formula & case & functional & remark & mass-weighted displacement ΔQ between the charge states (+1/0) [amu^½ Å] & largest displacement of an atom between the charge states (+1/0) [Å] \\
\hline
4H-silicon carbide & substitutional germanium on the silicon site adjacent to a hydrogen interstitial defect, Si k-site, spin moment 0 μB at q = +1, 1 μB at q = 0, not the ground-state structure at q = +1 but a metastable one & HSE & one charge is never the lowest (negative U) & 1.67 & 1.16 \\